CsGeBiBr6 (P312), Se substituting for Br, 1 in 18 by PBEsol -> substitution energy 1.81 eV
SnGe7 (R3), In substituting for Ge (site 1 of 3), 1 in 28 by LDA -> substitution energy 0.30 eV
Sc2InGaN4 (Pmmm, orthorhombic), carbon incorporated on the nitrogen sublattice (CN) (next to 2 Ga and 4 Sc), sublattice concentration 1/16 by r2SCAN+D3(BJ) -> substitution energy 4.12 eV
Mg3Au (P31m), Ag substituting for Au, 1 in 18 by HSE06 -> substitution energy 1.18 eV